Calculated properties

We ran DFT-PBEsol on CaMg3SnN4 (Cm) and found that its E_f is -0.65 eV per atom.
We ran DFT (r2SCAN) on AgAlSiTeSe3 (P1) and found that its E_f is -0.54 eV per atom.
We ran DFT (LDA) on Zn2SeTe (Pmmn) and found that its E_f is -0.21 eV per atom.
When Sc4YN5 (I4/m) is calculated with DFT (r2SCAN), the E_f is -2.13 eV per atom.